DFT results

| compound | system | theory | remark | result |
|---|---|---|---|---|
| a-SiO2 with a surface OH coverage of 4.1 per nm² | reaction O-H* + Ru(EtCp)2 → O-Ru(EtCp)* + EtCpH (Ru(EtCp)2 = bis(ethylcyclopentadienyl)ruthenium) at a full inhibitor layer of 1,2,4-triazole (bound by triazole + OH* → C2H2N3* + H2O; 3.4 per nm²), less one molecule per cell,, in-plane cell area 1.45 nm² | r2SCAN+rVV10 | one patch of a glass that a learned potential made; the slab has a lower form | length of the reacting H–C bond in the transition-state structure 1.38 Å; length of the reacting Ru–O bond in the transition-state structure 2.22 Å; length of the reacting O–H bond in the transition-state structure 1.21 Å; reacting Ru-C distance at the transition state, shortest of 5 2.21 Å; longest of the 5 reacting Ru–C distances at the transition state 3.00 Å |
| Cu2O(100) with 5.6 bridging OH/nm² (model of native copper oxide) | reaction O-H* + Ru(tmm)(CO)3 → O-Ru(CO)3(tmm·H)* (Ru(tmm)(CO)3 = tricarbonyl(trimethylenemethane)ruthenium) at a full inhibitor layer of bis(dimethylamino)dimethylsilane (bound by SiMe2(NMe2)2 + H* → SiC4H12N* + C2H7N; 1.4 per nm²), less one molecule per cell,, in-plane cell area 1.43 nm² | r2SCAN+rVV10 | - | length of the reacting H–C bond in the transition-state structure 1.41 Å; length of the reacting Ru–O bond in the transition-state structure 2.19 Å; length of the reacting O–H bond in the transition-state structure 1.20 Å; length of the reacting Ru–C bond in the transition-state structure 3.29 Å |
| a-Si3N4 surface bearing 4.3 NH2 groups and 4.3 NH groups per nm² | reaction N-H* + Ru(EtCp)(dmpd) → N-Ru(dmpd)* + EtCpH (Ru(EtCp)(dmpd) = (2,4-dimethylpentadienyl)(ethylcyclopentadienyl)ruthenium) at a full inhibitor layer of acetic acid (bound by AcOH + NH2* → C2H3O2* + NH3; 4.3 per nm²), less one molecule per cell,, in-plane cell area 1.16 nm² | r2SCAN+rVV10 | a spectator ligand has slipped on or left its metal; one patch of a glass that a learned potential made; the slab has a lower form | length of the reacting H–C bond in the transition-state structure 1.54 Å; length of the reacting Ru–N bond in the transition-state structure 2.03 Å; length of the reacting N–H bond in the transition-state structure 2.34 Å; reacting Ru-C distance at the transition state, shortest of 5 2.12 Å; longest of the 5 reacting Ru–C distances at the transition state 2.24 Å |
| amorphous Al2O3 with 7.2 OH per nm² | reaction O-H* + AlMe3 → O-AlMe2* + CH4 (AlMe3 = trimethylaluminium) at a full inhibitor layer of aniline (bound by aniline + OH* → C6H6N* + H2O; 4.5 per nm²), 1.11 nm² cell | r2SCAN+rVV10 | one patch of a glass that a learned potential made; the slab has a lower form | length of the reacting H–C bond in the transition-state structure 1.42 Å; length of the reacting Al–O bond in the transition-state structure 3.27 Å; length of the reacting O–H bond in the transition-state structure 1.22 Å; length of the reacting Al–C bond in the transition-state structure 2.08 Å |
| amorphous HfO2 with 6.7 OH per nm² | reaction O-H* + HfCp2Me2 → O-Hf(C5H5)2Me* + CH4 (HfCp2Me2 = bis(cyclopentadienyl)dimethylhafnium) at a full inhibitor layer of acetylacetone (enol) (bound by Hacac + OH* → C5H7O2* + H2O; 3.3 per nm²), less one molecule per cell,, 1.19 nm² cell | r2SCAN+rVV10 | a spectator ligand has slipped on or left its metal; an unconfirmed saddle; one patch of a glass that a learned potential made | length of the reacting H–C bond in the transition-state structure 1.51 Å; length of the reacting Hf–O bond in the transition-state structure 2.11 Å; length of the reacting O–H bond in the transition-state structure 1.11 Å; length of the reacting Hf–C bond in the transition-state structure 2.50 Å |
| hydroxylated monoclinic ZrO2 (-111) surface with a bridging OH density of 4.5 nm⁻² | reaction O-H* + Ru(tmm)(CO)3 → O-Ru(CO)3(tmm·H)* (Ru(tmm)(CO)3 = tricarbonyl(trimethylenemethane)ruthenium) at a full inhibitor layer of butanethiol (bound by BuSH + OH* → C4H9S* + H2O; 3.0 per nm²), in-plane cell area 1.33 nm² | r2SCAN+rVV10 | - | length of the reacting H–C bond in the transition-state structure 1.28 Å; length of the reacting Ru–O bond in the transition-state structure 3.15 Å; length of the reacting O–H bond in the transition-state structure 1.59 Å; length of the reacting Ru–C bond in the transition-state structure 2.35 Å |